First-principles data

a-HfO2 with a surface OH coverage of 6.7 per nm², reaction O-[C5H10F3Si]* + Hf(NMe2)4 → O-Hf(NMe2)3* + [C5H10F3Si]NMe2 (Hf(NMe2)4 = tetrakis(dimethylamido)hafnium) at a full inhibitor layer of (dimethylamino)dimethyl(3,3,3-trifluoropropyl)silane (bound by SiMe2(C2H4CF3)(NMe2) + H* → SiC5H10F3* + C2H7N; 1.7 per nm²), less one molecule per cell,, in-plane cell area 1.19 nm², pressure of the gas 10 Pa | transition-state theory on r2SCAN+rVV10 (remark: not checked against measurements; an unconfirmed saddle; one patch of a glass that a learned potential made; with estimated vibrations) | log10 of the prefactor of the reaction from the adsorbed state in s⁻¹ (250 °C) 7.5 | log10 of the rate constant of the reaction from the adsorbed state in s⁻¹ (250 °C) -6.7
pristine cubic TaN(100), distorted, reaction [C5H4N]* + MoCl5 → Cl* + [C5H4N]MoCl4* at a full inhibitor layer of pyridine (bound by pyridine → C5H4N* + ½ H2; 5.2 per nm²), in-plane cell area 1.54 nm², pressure of the gas 10 Pa | transition-state theory on r2SCAN+rVV10 (remark: not checked against measurements; a structure isn't fully relaxed; each molecule is taken to wait as the bound ion; from a constrained structure, not a true saddle; the adsorbed precursor is ionized, so this holds only at about one per cell; the ideal slab's distortion is peculiar to this cell; the reference layer relaxed to a lower form; with estimated vibrations) | log10 of the prefactor of the reaction from the adsorbed state in s⁻¹ (400 °C) 10.4 | log10 of the rate constant of the reaction from the adsorbed state in s⁻¹ (400 °C) -27.1
bare Ru(0001) surface, reaction Ru(tmm)(CO)3 → Ru(tmm)(CO)2* + CO* (Ru(tmm)(CO)3 = tricarbonyl(trimethylenemethane)ruthenium) at a full inhibitor layer of butanoic acid (bound by nPrCOOH → C4H7O2* + ½ H2; 6.3 per nm²), in-plane cell area 1.57 nm², pressure of the gas 10 Pa | transition-state theory on r2SCAN+rVV10 (remark: not checked against measurements; a surface atom is drawn up, over an unknown barrier; from a constrained structure, not a true saddle; the inhibitors move aside, over an unknown barrier; the top may be a constrained point on the way into the layer; with estimated vibrations) | log10 of the prefactor of the reaction from the adsorbed state in s⁻¹ (250 °C) 12.5 | log10 of the rate constant of the reaction from the adsorbed state in s⁻¹ (250 °C) -54.6
amorphous Si2N2O slab bearing NH2 (1.7 nm⁻²), OH (3.4 nm⁻²) and NH (3.4 nm⁻²), reaction N-H* + Ru(EtCp)2 → N-Ru(EtCp)* + EtCpH (Ru(EtCp)2 = bis(ethylcyclopentadienyl)ruthenium) at a full inhibitor layer of (dimethylamino)trimethylsilane (bound by SiMe3(NMe2) + H* → SiC3H9* + C2H7N; 2.5 per nm²), less one molecule per cell,, in-plane cell area 1.18 nm², pressure of the gas 10 Pa | transition-state theory on r2SCAN+rVV10 (remark: not checked against measurements; its edge-sharing tetrahedra may be unusually reactive; one patch of a glass that a learned potential made; the slab has a lower form; with estimated vibrations) | log10 of the prefactor of the reaction from the adsorbed state in s⁻¹ (250 °C) 12.8 | log10 of the rate constant of the reaction from the adsorbed state in s⁻¹ (250 °C) -13.4